{"formula": "(0 1 0)-oriented AlInTe3 surface", "sg": "P2_1/c, #14", "case": "16.2-Å-thick slab", "xc": "PBEsol", "electron affinity [eV]": 4.7}
{"formula": "In4N2PSb", "sg": "Amm2, #38", "case": "Ru_Sb, 1/4 substitution", "xc": "PET-OMat-S (machine-learned potential)", "substitution energy [eV]": 0.1}
{"formula": "TiZr2S2Se4", "sg": "P3m1, #156", "case": "Nb_Zr (next to 6 Se), 1/8 substitution", "xc": "r2SCAN+D3(BJ)", "substitution energy [eV]": 1.9}
{"formula": "Nb2Fe3Co", "sg": "R-3m", "case": "Mn substituting for Co, 1 in 4", "xc": "r2SCAN", "density of states within about 0.4 eV of the Fermi level [states/eV per atom]": 1.015, "spin polarisation near the Fermi level [%]": 22.33, "net spin moment of the cell [μB]": 35.74, "largest spin moment on one atom [μB]": 2.643}
{"formula": "BaAgCuSb2", "case": "(100) film, about 7 Å thick (on the ordered crystal's own axes), with Co for the outermost Cu", "xc": "PBEsol", "magnetic moment [μB per atom]": 0.1}
{"formula": "φ-AgIn2", "sg": "I4/mcm", "case": "(100) surface, 13.6 Å film", "xc": "vdW-DF-cx", "remark": "doubtful: it includes the strain energy of another functional's geometry", "surface energy [J/m²]": 0.9}
{"formula": "IrGe4", "sg": "P3_121, #152", "case": "Lu_Ir, 1/6 substitution", "xc": "SevenNet-l3i5 (machine-learned potential)", "substitution energy [eV]": 0.9}
{"formula": "Nb3Ru7Ir2", "sg": "P-4m2", "case": "neutral Ru vacancy (site 4 of 4), 48-atom cell", "xc": "r2SCAN", "mean outward shift of the defect site's first shell of neighbours [Å]": -0.016, "largest shift of a host atom [Å]": 0.042}
{"formula": "Ir8Mn", "sg": "I4/mmm, #139", "case": "neutral N_i, cell size N_atoms = 27", "xc": "PBEsol+DMFT", "largest lasting moment of a d shell in the paramagnet [μB]": 1.410, "largest instantaneous moment of a d shell [μB]": 2.513}
{"formula": "AlAu2Zr3", "sg": "Fd-3m, #227", "xc": "PBEsol", "formation energy [eV per atom]": -0.5}
{"formula": "Zn3Zr", "sg": "Pm-3m, #221", "case": "neutral Zn_Zr, zirconium-rich, 32 atoms/cell", "xc": "r2SCAN", "formation energy [eV]": 2.3}
{"formula": "Cu4Al2InBS8", "sg": "C2", "xc": "r2SCAN", "formation energy [eV per atom]": -0.7}
{"formula": "FeVP2O8F2", "sg": "P-1", "xc": "r2SCAN", "lattice constant a [Å]": 4.972, "lattice constant b [Å]": 5.124, "lattice constant c [Å]": 7.230}
{"formula": "gurimite (barium orthovanadate)", "case": "Cr_V, 1/4 substitution", "xc": "PBEsol", "net spin moment of the cell [μB]": 1, "largest spin moment on one atom [μB]": 0.704}
{"formula": "LiCs2Sb", "sg": "Cmcm, #63", "xc": "PBE0", "onset of strong absorption (10 per μm) [eV]": 2.744, "reflectance at 589 nm [%]": 20.87, "refractive index at 589 nm": 2.682, "extinction coefficient at 589 nm": 0.000, "refractive index at 193 nm": 1.073, "extinction coefficient at 193 nm": 1.155}
{"formula": "Ga7InPSb7", "sg": "Cm, #8", "xc": "PBE0", "calculated widest gap near the Fermi level [eV]": 1.376, "calculated gap between filled and empty levels [eV]": 1.376}
{"formula": "NiCo2Fe3", "sg": "P4mm, #99", "xc": "PBEsol", "lattice constant a [Å]": 2.447, "lattice constant c [Å]": 10.77, "density [g/cm³]": 8.861, "mean distance to the nearest neighbour [Å]": 2.446, "shortest distance between two atoms [Å]": 2.443}
{"formula": "NiInSb", "sg": "F-43m, #216", "case": "neutral V_Sb, cell size N_atoms = 24", "xc": "r2SCAN+rVV10", "density of states within about 0.4 eV of the Fermi level [states/eV per atom]": 0.382}
{"formula": "Se2PtS6", "sg": "C2/m, #12", "xc": "r2SCAN+D3(BJ)", "remark": "doubtful", "hole mass (harmonic mean over directions) [m_e]": 0.759}
{"formula": "MnMgRb2F6", "sg": "P4/mmm, #123", "case": "neutral Mn_i, vs. pure elements, 30 atoms/cell", "xc": "HSE06", "remark": "not the ground state; doubtful: it includes the strain energy of another functional's geometry", "formation energy [eV]": 6.9}
{"formula": "(0 1 0)-oriented SnPbSTe surface", "sg": "Cm, #8", "case": "10.7-Å-thick slab", "xc": "HSE06", "electron affinity [eV]": 3.8}
{"formula": "MgHg2Hf3Ti3Ag3", "sg": "Cmm2", "xc": "r2SCAN", "bulk modulus [GPa]": 104}
{"formula": "Ag2GeSSe2", "sg": "Cmc2_1, #36", "case": "Si_Ge, 1/6 substitution", "xc": "PBEsol", "substitution energy [eV]": -0.6}
{"formula": "AgZnPd10", "sg": "C2/m, #12", "xc": "HISS", "density of states within about 0.4 eV of the Fermi level [states/eV per atom]": 0.704, "energy of mixing from Pd5Zn and Pd5Ag in the C2/m structure [meV/atom]": -4.326}